MnFe3PtNi3 (Cm), shear strain of +3.6% between the [010] and [001] directions by DFT-PBEsol (remark: not the ground state) → average DOS within approximately ±0.2 eV of the Fermi level 1.270 states/eV per atom, spin polarisation near the Fermi level 0.47 %, highest spin moment of any atom 2.512 Bohr magnetons, energy relative to the unstrained structure 4.571 meV/atom, shear stress σs 3.551 GPa
In3PtAu2 (P4/mmm) by DFT (LDA) → average DOS within approximately ±0.2 eV of the Fermi level 0.325 states/eV per atom, modulus of rigidity (Hill average) 20.00 GPa, E_VRH 57.11 GPa, C11 147.7 GPa, C12 119.7 GPa, C13 122.2 GPa
ScTi2As (Cmcm), same cell size and shape as ScZr2As by WC → average DOS within approximately ±0.2 eV of the Fermi level 1.381 states/eV per atom
Sr4RhAg3 (R-3m) by DFT (LDA) → average DOS within approximately ±0.2 eV of the Fermi level 0.534 states/eV per atom
Co2FeAl4 (I4mm) by r2SCAN+SOC → average DOS within approximately ±0.2 eV of the Fermi level 0.397 states/eV per atom, highest spin moment of any atom 2.651 Bohr magnetons, magnitude of the largest atomic orbital magnetic moment 0.052 Bohr magnetons
MgSc2CSn (P4/mmm) by DFT (r2SCAN) → average DOS within approximately ±0.2 eV of the Fermi level 0.110 states/eV per atom, modulus of rigidity (Hill average) 83.66 GPa, E_VRH 195.6 GPa, C11 222.7 GPa, C12 37.58 GPa, C13 45.12 GPa
Fe5Al3 (Cmmm), uniaxially strained by +1.5% along [001] by HISS (remark: doubtful: the cells may be in different spin or electronic states, so their differences needn't come from the stated change) → average DOS within approximately ±0.2 eV of the Fermi level 0.213 states/eV per atom, spin polarisation near the Fermi level 3.98 %, highest spin moment of any atom 2.914 Bohr magnetons
Hf2Sn (P63/mmc) by DFT (LDA) → average DOS within approximately ±0.2 eV of the Fermi level 0.451 states/eV per atom, modulus of rigidity (Hill average) 60.77 GPa, E_VRH 158.1 GPa, C11 226.8 GPa, C12 115.1 GPa, C13 59.31 GPa
V3B4 (Immm), shear strain of +1.5% between the [001] and [010] directions by AM05 → average DOS within approximately ±0.2 eV of the Fermi level 0.409 states/eV per atom
Hf2ZrSeTe5 (P3m1) by HSE06+D3(BJ) → average DOS within approximately ±0.2 eV of the Fermi level 0.114 states/eV per atom
MoWCo3 (Cc) by HISS → average DOS within approximately ±0.2 eV of the Fermi level 0.611 states/eV per atom
TiIrSi (P-62m) by TASK → average DOS within approximately ±0.2 eV of the Fermi level 0.510 states/eV per atom
Sn5Pb3Si2 (Imm2), ε_biax = -1.5% in the (010) plane by SCAN → average DOS within approximately ±0.2 eV of the Fermi level 0.119 states/eV per atom, energy relative to the unstrained structure 3.764 meV/atom, average in-plane stress (tensile positive) -1.176 GPa
Pd4In3Sn2Sb (P3m1) by DFT-PBEsol → average DOS within approximately ±0.2 eV of the Fermi level 0.341 states/eV per atom
SrCoRh4P2 (Immm) by hybrid DFT (HSE06) → average DOS within approximately ±0.2 eV of the Fermi level 0.344 states/eV per atom
TiMoAs (P-62m) by MS-B86bl → average DOS within approximately ±0.2 eV of the Fermi level 0.380 states/eV per atom
LuNb2Al4 (I4/mmm) by hybrid DFT (HSE06) → average DOS within approximately ±0.2 eV of the Fermi level 0.300 states/eV per atom
MoCoCu2 (P4/mmm) by DFT-PBEsol → average DOS within approximately ±0.2 eV of the Fermi level 1.398 states/eV per atom, mean magnitude of the group velocity on the Fermi surface 2.584 10⁵ m/s, spin polarisation near the Fermi level 6.74 %, highest spin moment of any atom 0.337 Bohr magnetons
V2IrRh (Cmmm), shear strain of +3.6% between the [100] and [001] directions by DFT (r2SCAN) → average DOS within approximately ±0.2 eV of the Fermi level 0.549 states/eV per atom, energy relative to the unstrained structure 4.191 meV/atom, shear stress σs 2.749 GPa
TaW5Re (Fmm2) by DFT (r2SCAN) → average DOS within approximately ±0.2 eV of the Fermi level 0.548 states/eV per atom
In5N4P (I-4m2) by vdW-DF2 → average DOS within approximately ±0.2 eV of the Fermi level 0.131 states/eV per atom
GaBiN (R-3m) by rev-vdW-DF2 → average DOS within approximately ±0.2 eV of the Fermi level 0.225 states/eV per atom
Cd3NbAu4 (P4/mmm) by DFT (r2SCAN) → average DOS within approximately ±0.2 eV of the Fermi level 0.396 states/eV per atom, modulus of rigidity (Hill average) 28.90 GPa, E_VRH 80.37 GPa, C11 149.0 GPa, C12 106.1 GPa, C13 111.5 GPa
YNb2Al4 (I4/mmm) by DFT (r2SCAN) → average DOS within approximately ±0.2 eV of the Fermi level 0.471 states/eV per atom, modulus of rigidity (Hill average) 82.50 GPa, E_VRH 201.2 GPa, C11 214.0 GPa, C12 89.56 GPa, C13 64.90 GPa
TiNb4N5 (C2/m) by WC → average DOS within approximately ±0.2 eV of the Fermi level 0.429 states/eV per atom
Mo2Ag2CuAl3 (P4mm) by SCAN → average DOS within approximately ±0.2 eV of the Fermi level 0.453 states/eV per atom
In4SnC2Se (P-6m2) by DFT-PBEsol → average DOS within approximately ±0.2 eV of the Fermi level 0.260 states/eV per atom
antiperovskite Sc3InN (Pm-3m) by WC → average DOS within approximately ±0.2 eV of the Fermi level 0.466 states/eV per atom
Nb6FeSb2 (P-62m), same cell size and shape as Nb6FeBi2 by DFT-PBEsol → average DOS within approximately ±0.2 eV of the Fermi level 0.737 states/eV per atom
TiV2CrC4 (R3m), ε_biax = +1.5% in the (0001) plane, all other strains zero by vdW-DF2 → average DOS within approximately ±0.2 eV of the Fermi level 0.608 states/eV per atom
Sn (elemental tin) (R-3m) by r2SCAN+SOC → average DOS within approximately ±0.2 eV of the Fermi level 0.523 states/eV per atom, mean magnitude of the group velocity on the Fermi surface 13.12 10⁵ m/s
Na2IrF6 (disodium hexafluoroiridate) (P-31m), external pressure of 7.5 GPa by r2SCAN+rVV10 (remark: doubtful: the run may have ended in a false, metastable or unconverged electronic or spin state) → average DOS within approximately ±0.2 eV of the Fermi level 0.671 states/eV per atom, spin polarisation near the Fermi level -99.61 %, highest spin moment of any atom 0.575 Bohr magnetons